Computed values

PBEsol on HSE06 geometries gives an O_i center in cubic In2O3 (charge -1, spin 1/2, about C1 symmetry, nucleus: In with 7 O at 2.15 to 2.42 Å, 2.15 Å from the atom with the most spin) (remark: this charge is never the stable one) a quadrupole coupling eQVzz/h of ¹¹⁵In of 154 MHz and a net spin on the atom (in its Voronoi cell) of -0.004 electrons. HSE06 predicts that a N_O center in InGaZnO4 (space group No. 10) (Ga and Zn ordered in rows, charge 0, spin 1/2, on the O site with 2 Ga and 2 Zn at a mean 2.03 Å, about Cs symmetry, nucleus: In with 6 O at 2.14 to 2.22 Å, 3.22 Å from the atom with the most spin) has a quadrupole coupling eQVzz/h of ¹¹⁵In of 152 MHz, a field-gradient asymmetry η of 0.87, a net spin on the atom (in its Voronoi cell) of -0.001 electrons, a net s spin on the atom (in its PAW sphere) of -0.001 electrons and a net p spin on the atom (in its PAW sphere) of -0.001 electrons.